Computed values

Crystal, Symmetry, Theory, Result
Nb6NiRh, Pm-3, DFT (r2SCAN), Drude plasma energy ħΩ_p 2.78 eV; Fermi velocity v_F (rms) 2.49 ×10⁵ m/s; ρ·λ 18.5 ×10⁻¹⁶ Ω m²
Y3InSe2, Immm, r²SCAN+rVV10, Drude plasma energy ħΩ_p 2.89 eV; Fermi velocity v_F (rms) 6.46 ×10⁵ m/s; ρ·λ 38.4 ×10⁻¹⁶ Ω m²; minimum plasma energy ħω_p 2.62 eV; plasma frequency along the direction where it is highest 3.11 eV; ρλ along the most favorable axis 32.7 ×10⁻¹⁶ Ω m²
La3Cu4Ge2, C2/m, DFT (r2SCAN), Drude plasma energy ħΩ_p 2.61 eV; Fermi velocity v_F (rms) 4.16 ×10⁵ m/s; ρ·λ 33.3 ×10⁻¹⁶ Ω m²; minimum plasma energy ħω_p 1.70 eV; plasma frequency along the direction where it is highest 3.10 eV; ρλ along the most favorable axis 24.6 ×10⁻¹⁶ Ω m²
CaLaPdSi3, Fmmm, DFT (r2SCAN), Drude plasma energy ħΩ_p 1.88 eV; Fermi velocity v_F (rms) 3.84 ×10⁵ m/s; ρ·λ 58.6 ×10⁻¹⁶ Ω m²; minimum plasma energy ħω_p 1.58 eV; plasma frequency along the direction where it is highest 2.33 eV; ρλ along the most favorable axis 41.0 ×10⁻¹⁶ Ω m²
BaLa8Co4, I4/m, DFT (r2SCAN), Drude plasma energy ħΩ_p 1.97 eV; Fermi velocity v_F (rms) 2.58 ×10⁵ m/s; ρ·λ 34.7 ×10⁻¹⁶ Ω m²; minimum plasma energy ħω_p 1.63 eV; plasma frequency along the direction where it is highest 2.53 eV; ρλ along the most favorable axis 22.0 ×10⁻¹⁶ Ω m²
GdPa2O6, Immm, DFT (r2SCAN), Drude plasma energy ħΩ_p 1.30 eV; Fermi velocity v_F (rms) 1.59 ×10⁵ m/s; ρ·λ 47.8 ×10⁻¹⁶ Ω m²; minimum plasma energy ħω_p 0.84 eV; plasma frequency along the direction where it is highest 1.79 eV; ρλ along the most favorable axis 25.7 ×10⁻¹⁶ Ω m²
La2NiRh3Sn4, P-4m2, DFT (r2SCAN), Drude plasma energy ħΩ_p 3.95 eV; Fermi velocity v_F (rms) 4.36 ×10⁵ m/s; ρ·λ 14.3 ×10⁻¹⁶ Ω m²; minimum plasma energy ħω_p 2.38 eV; plasma frequency along the direction where it is highest 4.53 eV; ρλ along the most favorable axis 10.9 ×10⁻¹⁶ Ω m²
Ca2Pt4InSb3, P-4m2, DFT (r2SCAN), Drude plasma energy ħΩ_p 4.71 eV; Fermi velocity v_F (rms) 6.42 ×10⁵ m/s; ρ·λ 14.7 ×10⁻¹⁶ Ω m²; minimum plasma energy ħω_p 4.33 eV; plasma frequency along the direction where it is highest 4.89 eV; ρλ along the most favorable axis 13.4 ×10⁻¹⁶ Ω m²
Ti4TaN4, I4/m, DFT (r2SCAN), Drude plasma energy ħΩ_p 3.40 eV; Fermi velocity v_F (rms) 3.44 ×10⁵ m/s; ρ·λ 16.6 ×10⁻¹⁶ Ω m²; minimum plasma energy ħω_p 2.82 eV; plasma frequency along the direction where it is highest 3.65 eV; ρλ along the most favorable axis 14.5 ×10⁻¹⁶ Ω m²
LaIrPtAl5, Imm2, DFT (r2SCAN), Drude plasma energy ħΩ_p 4.74 eV; Fermi velocity v_F (rms) 7.14 ×10⁵ m/s; ρ·λ 16.8 ×10⁻¹⁶ Ω m²; minimum plasma energy ħω_p 3.92 eV; plasma frequency along the direction where it is highest 5.28 eV; ρλ along the most favorable axis 13.3 ×10⁻¹⁶ Ω m²
SrZn2Al6, P4/mmm, DFT (r2SCAN), Drude plasma energy ħΩ_p 6.60 eV; Fermi velocity v_F (rms) 8.64 ×10⁵ m/s; ρ·λ 10.6 ×10⁻¹⁶ Ω m²; minimum plasma energy ħω_p 4.37 eV; plasma frequency along the direction where it is highest 7.47 eV; ρλ along the most favorable axis 8.42 ×10⁻¹⁶ Ω m²
YZrB4, P6/mmm, DFT (r2SCAN), Drude plasma energy ħΩ_p 5.18 eV; Fermi velocity v_F (rms) 7.11 ×10⁵ m/s; ρ·λ 13.5 ×10⁻¹⁶ Ω m²; minimum plasma energy ħω_p 4.86 eV; plasma frequency along the direction where it is highest 5.33 eV; ρλ along the most favorable axis 12.6 ×10⁻¹⁶ Ω m²
CaEu2NbO6, P2_1/c, DFT (r2SCAN), Drude plasma energy ħΩ_p 0.27 eV; Fermi velocity v_F (rms) 0.16 ×10⁵ m/s; ρ·λ 116 ×10⁻¹⁶ Ω m²; minimum plasma energy ħω_p 0.09 eV; plasma frequency along the direction where it is highest 0.42 eV; ρλ along the most favorable axis 52.4 ×10⁻¹⁶ Ω m²
Bi3PtO7, C222_1, DFT (r2SCAN), Drude plasma energy ħΩ_p 1.71 eV; Fermi velocity v_F (rms) 2.30 ×10⁵ m/s; ρ·λ 40.1 ×10⁻¹⁶ Ω m²; minimum plasma energy ħω_p 1.19 eV; plasma frequency along the direction where it is highest 2.03 eV; ρλ along the most favorable axis 26.5 ×10⁻¹⁶ Ω m²
Pt3CuZn2, P4/mmm, DFT (r2SCAN), Drude plasma energy ħΩ_p 7.16 eV; Fermi velocity v_F (rms) 9.81 ×10⁵ m/s; ρ·λ 9.71 ×10⁻¹⁶ Ω m²; minimum plasma energy ħω_p 7.02 eV; plasma frequency along the direction where it is highest 7.43 eV; ρλ along the most favorable axis 9.57 ×10⁻¹⁶ Ω m²
Ti2FeAl, P4/mmm, DFT (r2SCAN), Drude plasma energy ħΩ_p 3.46 eV; Fermi velocity v_F (rms) 3.25 ×10⁵ m/s; ρ·λ 14.8 ×10⁻¹⁶ Ω m²; minimum plasma energy ħω_p 2.56 eV; plasma frequency along the direction where it is highest 3.83 eV; ρλ along the most favorable axis 12.3 ×10⁻¹⁶ Ω m²
SrCaPt2Zn, Imm2, DFT (r2SCAN), Drude plasma energy ħΩ_p 4.72 eV; Fermi velocity v_F (rms) 6.55 ×10⁵ m/s; ρ·λ 15.3 ×10⁻¹⁶ Ω m²; minimum plasma energy ħω_p 3.87 eV; plasma frequency along the direction where it is highest 5.52 eV; ρλ along the most favorable axis 11.4 ×10⁻¹⁶ Ω m²
Ni9Ga2Sn, P4/mmm, DFT (r2SCAN), Drude plasma energy ħΩ_p 3.13 eV; Fermi velocity v_F (rms) 2.75 ×10⁵ m/s; ρ·λ 17.1 ×10⁻¹⁶ Ω m²; minimum plasma energy ħω_p 2.97 eV; plasma frequency along the direction where it is highest 3.21 eV; ρλ along the most favorable axis 16.5 ×10⁻¹⁶ Ω m²
MgInSn6, P4/mmm, DFT (r2SCAN), Drude plasma energy ħΩ_p 7.64 eV; Fermi velocity v_F (rms) 11.2 ×10⁵ m/s; ρ·λ 10.0 ×10⁻¹⁶ Ω m²; minimum plasma energy ħω_p 7.51 eV; plasma frequency along the direction where it is highest 7.90 eV; ρλ along the most favorable axis 9.49 ×10⁻¹⁶ Ω m²
La3Si, Cmcm, DFT (r2SCAN), Drude plasma energy ħΩ_p 1.55 eV; Fermi velocity v_F (rms) 2.14 ×10⁵ m/s; ρ·λ 46.7 ×10⁻¹⁶ Ω m²; minimum plasma energy ħω_p 1.17 eV; plasma frequency along the direction where it is highest 1.89 eV; ρλ along the most favorable axis 32.0 ×10⁻¹⁶ Ω m²
V2NiRh3, Cmmm, DFT (r2SCAN), Drude plasma energy ħΩ_p 4.08 eV; Fermi velocity v_F (rms) 3.32 ×10⁵ m/s; ρ·λ 11.1 ×10⁻¹⁶ Ω m²; minimum plasma energy ħω_p 3.60 eV; plasma frequency along the direction where it is highest 4.62 eV; ρλ along the most favorable axis 9.40 ×10⁻¹⁶ Ω m²
YPt2Ge, Cmcm, DFT (r2SCAN), Drude plasma energy ħΩ_p 3.65 eV; Fermi velocity v_F (rms) 5.28 ×10⁵ m/s; ρ·λ 21.0 ×10⁻¹⁶ Ω m²; minimum plasma energy ħω_p 2.87 eV; plasma frequency along the direction where it is highest 4.68 eV; ρλ along the most favorable axis 13.1 ×10⁻¹⁶ Ω m²
Li2La2Rh4B, I4/mmm, DFT (r2SCAN), Drude plasma energy ħΩ_p 3.95 eV; Fermi velocity v_F (rms) 6.82 ×10⁵ m/s; ρ·λ 22.5 ×10⁻¹⁶ Ω m²; minimum plasma energy ħω_p 3.37 eV; plasma frequency along the direction where it is highest 4.21 eV; ρλ along the most favorable axis 20.0 ×10⁻¹⁶ Ω m²
Y3AlGe3, Cmcm, DFT (r2SCAN), Drude plasma energy ħΩ_p 3.11 eV; Fermi velocity v_F (rms) 4.06 ×10⁵ m/s; ρ·λ 22.9 ×10⁻¹⁶ Ω m²; minimum plasma energy ħω_p 2.68 eV; plasma frequency along the direction where it is highest 3.44 eV; ρλ along the most favorable axis 18.1 ×10⁻¹⁶ Ω m²